Computed values

With LDA, we obtain for orthorhombic Mn2ZnAu3 [Cmmm] a density of electronic states g(E) within roughly 0.4 eV on either side of the Fermi level of 0.560 states/eV per atom and a maximum local spin moment of 3.831 μB.